## reaction Rh(hfac)(CO)2(g) + 5/2 H2(g) → Rh(s) + 2 CF3CHO(g) + 2 CO(g) + CH4(g), hfac: hexafluoroacetylacetonate
RPBE//rev-vdW-DF2 results
remark: this method missed its lab check, putting depositions too far uphill
electronic reaction energy ΔE_r: 0.54 eV
reaction free energy at 200 °C with each gas at 1 bar: -0.85 eV
reaction free energy at 300 °C with each gas at 1 bar: -1.18 eV
reaction free energy at 400 °C with each gas at 1 bar: -1.49 eV

## InAl3P4 (P-43m), molybdenum on the aluminum site (MoAl), chemically ordered alloy, growth conditions giving the lowest formation energy, Δμ(Mo) = -0.66 eV, Δμ(Al) = -0.74 eV with respect to elemental Mo and Al
r²SCAN with HSE06 band edges results
remark: not checked against measurements
E_form at the VBM (q = +2): 1.39 eV
E_form at the VBM (q = +1): 1.49 eV
E_form at the VBM (q = 0): 2.87 eV
E_form at the VBM (q = -1): 5.01 eV
E_form at the VBM (q = -2): 7.84 eV
E_form (E_F at midgap): 2.69 eV

## CH2OH on I-precovered Mo(110) (6.2 I/nm²), 1.12 nm² surface supercell
rev-vdW-DF2 results
net Bader charge of the adsorbate: -0.46 e
change in work function due to adsorption: -0.09 eV
upper end of the adsorbate's harmonic vibrational spectrum: 3455 cm⁻¹

## unpassivated (10-10) face of wurtzite ZnO, ordered monolayer of the amine C12H27N (R-NH2 → RNH2*, R = dodecyl), areal density 2.98 nm⁻², 1-molecule supercell
rev-vdW-DF2 results
number of gauche torsions along the tails, N_g: 0 per cell
mean number of adsorbate–substrate bonds: 1 per molecule
bond length between the molecule's anchoring N atom and the substrate Zn: 2.06 angstrom

## the reaction TaH2Cp2* → TaH2(Cp)* + (Cp)* on N-terminated ε-TaN(10-11)
r²SCAN+rVV10//rev-vdW-DF2 results
remark: the same calculation in rev-vdW-DF2 missed its lab check; an adsorbate's ring lies on the surface, and has nearly left its metal
transition-state energy relative to the adsorbed reactant: 0.57 eV

## non-crystalline In-Ga oxide of metal composition In:Ga = 1:1, O atom (bonded to 2 In and 1 Ga; 2.88 Å from the defect) at an O vacancy holding two H (charge 0; as two H on metals; the missing O was bonded to 3 Ga; nearest metals Ga at 1.6 Å, Ga at 2.1 Å, Ga at 2.4 Å, In at 3.3 Å and Ga at 3.4 Å)
DFT (r2SCAN) results
remark: such values missed their lab check; a learned potential made the glass; includes a lasting rearrangement of the glass
¹⁷O C_Q: 5.71 MHz
η_Q: 0.35

## hafnium zirconate (Pc), yttrium on the zirconium site adjacent to nitrogen on the oxygen site (YZr–NO), polar orthorhombic phase, Hf and Zr in alternate (001) planes, charge +3, spin 1/2, on the O site with 1 Hf and 2 Zr at a mean 2.11 Å, about C1 symmetry, nucleus: N with 2 O at 1.33 to 1.35 Å, 2 Hf at 2.25 to 2.72 Å and 1 Y at 2.35 Å, part of the defect and with the most spin
DD-PBE0 on HSE06 geometries results
a_iso(¹⁴N): 27.8 MHz
axial part b of the ¹⁴N hyperfine interaction (A∥ = a_iso + 2b): 33.6 MHz
quadrupolar coupling constant C_Q for nitrogen-14: 4.83 MHz
∫(ρ↑ − ρ↓) dV over the atom's Voronoi cell: 0.536 electrons

## polar orthorhombic (Pca21) Hf0.5Zr0.5O2, (011) film at +1% biaxial strain, one quasi-random Hf16Zr16O64 cell, uniform polarization reversal with the polar and spacer layers swapping roles
DFT (PBEsol) results
remark: the same calculation in r2SCAN+rVV10 missed its lab check; real films switch at far lower fields
intrinsic E_c from the steepest slope of the path (forward): 13.7 MV/cm
ideal coercive field from the steepest point of the switching energy profile, backward: 13.8 MV/cm

## Al2O3 on GaN(0001), O atom (bonded to 3 Al at 1.75 to 1.92 Å; 2.6 Å from the defect's centre; 2.8 Å into the amorphous Al2O3 from the interface at the Ga face (0001) of GaN) at an O vacancy with added 2 F (charge 0; 0.7 Å into the amorphous Al2O3 from the interface at the Ga face (0001) of GaN) in a stack
PBEsol ΔSCF on HSE06 geometries results
remark: atoms' shifts narrowly missed their lab check; one small model of the interface; the glass has partly ordered
ΔE_B(O 1s) referenced to the average line position inside the a-Al2O3 layer without the defect: -0.06 eV
O 1s ΔBE (initial-state part, ref. mean BE inside a-Al2O3 without the defect): 0.01 eV
core-hole relaxation contribution to the O 1s chemical shift vs. the defect-free a-Al2O3 interior average: -0.07 eV

## low quartz (silicon dioxide), interstitial sodium atom adjacent to nitrogen on the oxygen site (Na_i–N_O), charge -1, spin 1/2, about C1 symmetry, nucleus: Na with 3 O at 2.25 to 2.27 Å and 1 N at 2.28 Å, part of the defect, 2.8 Å from the atom with the most spin
hybrid DFT (HSE06) results
remark: this charge is never the stable one
²³Na nuclear quadrupole coupling constant: -4.72 MHz
quadrupolar asymmetry parameter η_Q: 0.61
∫(ρ↑ − ρ↓) dV over the atom's Voronoi cell: 0.125 electrons
s-projected spin magnetization within the atom's PAW sphere: 0.014 electrons
l = 1 component of the spin population in the atom's PAW sphere: 0.009 electrons

## aminated monoclinic HfO2(001) slab with 3.8 NH2 and 3.8 OH per nm², both in bridge sites, O atom (bonded to H and O; accepting an H bond from N, donating an H bond to O) of intact adsorbed H2O2, surface coverage 0.95 nm⁻²
r²SCAN on r²SCAN+rVV10 geometries results
remark: the surface is metastable, as it has a lower form; less sure, as electrons probably drifted into a level that the hole pulls down
Bader charge of O with the core hole (hole charge included): -0.46 e
extra electrons in the adsorbate's Bader volumes with the core hole relative to the ground state (overestimate of charge transfer): 0.49

## Zn4SeS3 (P-43m), copper on the zinc site (CuZn), atomically ordered alloy
DD-RSH-CAM results
minimum Cu–S interatomic distance in charge state 0: 2.33 angstrom
off-centre displacement of the Cu atom at charge 0: 0.03 angstrom
minimum Cu–S interatomic distance in charge state -1: 2.32 angstrom
off-centre displacement of the Cu atom at charge -1: 0.08 angstrom

## perovskite-phase CaTiO3 with Nd occupying 3 of the Ca sites and Al occupying 3 of the Ti sites in 8 formula units, P1, one SQS, σ_ij = 0, pseudocubic frame with a ≤ b ≤ c
DFT-LDA results
remark: not checked against measurements
lattice parameter a: 3.747 angstrom
b-axis length: 3.757 angstrom
c-axis length: 3.763 angstrom
cell volume per formula unit: 52.98 Å^3

## non-crystalline In-Zn oxide of metal composition In:Zn = 1:1, O atom (of a hydroxyl; neighbours Zn at 2.06 Å (which has 5 O), Zn at 2.14 Å (6 O), In at 2.18 Å (6 O); H at 0.972 Å; 0.97 Å from the defect) at interstitial H (charge +1; as a hydroxyl; nearest metals Zn at 2.5 Å, Zn at 2.5 Å, Zn at 2.5 Å, In at 2.7 Å and In at 2.8 Å), 1 eV broadening, energies calibrated against the measured ZnO peak
r²SCAN with a full core hole results
remark: such values missed their lab check; a learned potential made the glass; includes a lasting rearrangement of the glass
leading-edge position of the O K-edge XAS at σ_abs = 0.25 Mb: 533.54 eV
centre of gravity of the oxygen K-edge X-ray absorption spectrum over 528–548 eV: 539.46 eV
O K-edge XAS peak position (1st of 2 peaks): 536.9 eV
O K-edge absorption peak energy (2nd of 2 peaks): 539.6 eV

## a 5-atom Rh cluster on β-Si3N4(10-10) with 4.5 NH2 and 4.5 NH per nm², unreacted with the surface
r²SCAN+rVV10 results
remark: this method missed its lab check; may include a change of the surface itself; an atom lies within the surface
E_upright/heaped − E_flat: -2.00 eV

## aqueous reaction SiF3-NHSiH3 + HF2⁻ (Si–N scission, SiN_x cluster model), 1 extra explicit H2O, 1 M etchant, associative mechanism
r²SCAN-D4/SMD//B3LYP-D4 results
remark: this method missed its lab check; the change with temperature is unreliable; with so few waters the barrier may be far off; ωB97M-V's Si-N barriers are far below those from measured etch rates
per-bond log10 TST rate (rate in s⁻¹) for 1 M etchant at T = 80 °C: 8.6

## wurtzite AlN (P63mc), Zn on Al's site next to Zn on Al's site, charge 0, spin 1, about Cs symmetry, nucleus: Zn with 4 N at 1.94 to 2.30 Å, part of the defect, 1.98 Å from the atom with the most spin
r²SCAN on HSE06 geometries results
remark: sensitive to the k-mesh; the isotropic part lacks core polarization
isotropic hyperfine coupling constant of ⁶⁷Zn: -25.5 MHz
⁶⁷Zn dipolar hyperfine coupling T (A∥ = a_iso + 2T): 3.98 MHz

## Zr(NEtMe)4 adsorbed on Si(111), with one Cl on each top Si atom, coverage 0.65 × 10¹⁴ cm⁻², molecular state
HSE06-D3//r²SCAN+rVV10 results
remark: not checked against measurements; the gap nearly closes, so it's sensitive to the cell and method
energy of adsorption, negative when adsorption is favorable: -0.77 eV

## the reaction H2* → 2 H* on Ru(0001) precovered with 1.9 Me-amd per nm², 1.59 nm² cell, Me-amd: N,N'-dimethylacetamidinate
optB88-vdW//rev-vdW-DF2 results
remark: the same calculation in rev-vdW-DF2 missed its lab check on clean surfaces' barriers; the clean surface's cell may differ in width
transition-state energy relative to that on the clean surface, both referenced to the gas phase: 0.02 eV

## silicon-rich hydrogenated amorphous silicon nitride (SiN:H) with 13% H (modelled as Si52N56H16), reaction Si-N + HBr → Si-Br + H-N of one molecule with one Si-N bond, at one 1.75 Å bond picked as typical, with the attacked Si bonded to 1 H and 3 N, and the leaving N to 3 Si at angles of 108° and 133° to the bond
r²SCAN+rVV10 results
remark: not checked against measurements; the glass is a bond-switching model
energy of the unreacted molecule adjacent to the bond vs. the isolated molecule and guest-free glass: 1.75 eV

## ZrCp adsorbed on Al-terminated D023-ZrAl3(110)
optB88-vdW//rev-vdW-DF2 results
remark: the same calculation in rev-vdW-DF2 missed its lab check
formation energy referenced to solid Zr and gas-phase CH4 and H2: 3.42 eV

## Ni2Al3 (P-3m1), He trapped at a vacancy of Al, the lowest of the inequivalent Al sites, He next to 5 Ni and 3 Al, including the vacancy's formation, He taken from He gas, removed Al referred to the pure element
DFT (r2SCAN) results
remark: not checked against measurements; a lower form may have been missed
energy of solution ΔE_sol (ZPE not included): 4.80 eV
ZPE-corrected solution energy: 4.86 eV

## GaAlAs2 (P-4m2) with Mg on 3.12% of the Ga sites (3.4×10²⁰ cm⁻³), ordered alloy, periodic array of neutral dopants, at the undoped r2SCAN lattice, no spin-orbit coupling
TASK on r²SCAN geometries results
remark: not checked against measurements
band velocity at the Fermi surface normalized to the undoped band's (corrected for the dopant array's band folding): 0.94
Bloch character of the unfolded band at the Fermi energy: 93 %
Mg band character at E_F: 0.4 %
host band weight on the substitution site before doping (at the Fermi surface): 0.4 %

## CF2 on a c(2×2)-Cl/Cu(100) surface with half a monolayer of Cl in the fourfold hollows, coverage 0.99 × 10¹⁴ cm⁻², molecular state
r²SCAN+rVV10 results
remark: a bond of the surface opens
net Bader charge of the adsorbate: -0.19 e
adsorbate-induced work function change: 0.15 eV

## isolated W adatom on one Mo layer pseudomorphic with Ta(110)
DFT (PBEsol) results
remark: not checked against measurements; the added element's arrangement is assumed
minimum activation energy for surface diffusion by hopping: 0.783 eV
E_a for exchange with a surface atom: 1.055 eV

## monoclinic zirconium oxide (P2_1/c), chlorine on the oxygen site (ClO), charge -1, at a 3-fold site of O, C1 symmetry, atom: the defect's Cl, with 3 Zr and 8 O as neighbours
HSE06 at r²SCAN's lattice results
highest single-atom vibrational wavenumber with all other atoms frozen: 430 cm⁻¹

## addition reaction CrO2Cl2 + NH3 → Cr(NH2O)(OH)Cl2 in the gas phase
r²SCAN-D4 on a saddle from the learned potential OrbMol-v2 results
remark: not checked against measurements; DFT didn't confirm this saddle
electronic energy of the transition state for step 2 of 2 on the singlet pathway relative to the separated reactants: 142.4 kJ mol⁻¹

## zirconium orthosilicate (I4_1/amd), phosphorus on the silicon site adjacent to nitrogen on the oxygen site (PSi–NO), charge -1, spin 1/2, about C1 symmetry, nucleus: O with 1 Si at 1.61 Å and 2 Zr at 2.19 to 2.20 Å, 2.2 Å from the atom with the most spin
r²SCAN on HSE06 geometries results
remark: this charge is never the stable one
∫(ρ↑ − ρ↓) dV over the atom's Voronoi cell: 0.030 electrons

## a-In–Ga–Zn–O with cation ratio In:Ga:Zn = 2:1:3, O atom (bonded to 2 In, 1 Ga and 1 Zn; 2.90 Å from the defect) at an O vacancy (charge 0; the missing O was bonded to 2 In and 2 Zn; nearest metals In at 1.6 Å, Zn at 1.8 Å, In at 2.3 Å, Zn at 2.5 Å and Zn at 3.4 Å)
DFT (r2SCAN) results
remark: not checked against measurements; a learned potential made the glass; with the core hole its sign may differ
O 1s binding energy shift in the initial-state approximation, relative to the O mean in the pristine film: -0.06 eV
initial-state O 1s core-level binding energy shift relative to the same atom in the defect-free structure: 0.10 eV

## alpha-aluminium oxide, platinum on the aluminum site (PtAl), charge -2, spin 1/2, about C1 symmetry, nucleus: O with 3 Al at 1.78 to 1.88 Å, 2.54 Å from the atom with the most spin
hybrid DFT (HSE06) results
remark: this charge is never the stable one
smallest-magnitude principal value of the ¹⁷O hyperfine tensor: -24.0 MHz
intermediate-magnitude principal value of the ¹⁷O hyperfine tensor: -24.0 MHz
oxygen-17 hyperfine interaction tensor eigenvalue farthest from zero: -46.3 MHz
core contribution to the ¹⁷O Fermi contact term: 5.50 MHz

## non-crystalline In-Zn oxide of metal composition In:Zn = 5:1, In atom (with a share of the trapped electrons; neighbours O at 2.10, 2.13, 2.17 and 2.22 Å; nearest metal Zn at 2.98 Å; 1.97 Å from the defect) at an O vacancy (charge 0; the missing O was bonded to 3 In and 1 Zn; nearest metals In at 2.0 Å, In at 2.2 Å, In at 2.5 Å, Zn at 3.3 Å and In at 3.5 Å)
DFT (r2SCAN) results
remark: not checked against measurements; a learned potential made the glass; it may ionize in a larger cell; with the core hole its sign may differ
In 1s binding energy shift in the initial-state approximation, relative to the In mean in the pristine film: 0.33 eV
initial-state In 1s core-level binding energy shift relative to the same atom in the defect-free structure: 0.33 eV

## amorphous Ru54Si36O10, melt-quenched
r²SCAN on PBEsol geometries results
remark: its elements have begun to separate, so it may depend on the cell's size; a learned potential made the glass
N(E_F): 0.54 states/(eV atom)